r2SCAN+rVV10 predicts that a Mo atom (in ClMoO2; bonded to 2 O and Cl, and to 3 O of the surface) of the adsorbed product of the step O-H* + MoO2Cl2 → O-MoO2Cl* + HCl on hydroxylated β-Ga2O3(010), with 5.8 terminal OH and 5.8 bridging OH per nm² (coverage 0.73 per nm²) (remark: the product may have lower forms) has a smallest bond length d(Mo–O) of 1.68 Å, a Mo-O bond length (max) of 1.74 Å, a r(Mo-Cl) of 2.32 Å, a shortest adsorbate–surface Mo–O distance of 1.94 Å, a max. Mo-O bond length (adsorbate-substrate) of 2.37 Å and a height above the topmost non-hydrogen atom of the adsorbate-free surface of 0.0 Å.